MgTi2O5 (Cmcm), on the lattice of MgHf2O5 / HISS / calculated band gap 4.8 eV [lab value: unstrained MgTi2O5 (Cmcm): band gap 3.6 eV (298 K)]
CsNa2RhCl6 (R-3), at 6 GPa / r2SCAN (remark: without LO-TO splitting) / highest zone-center phonon 346 cm-1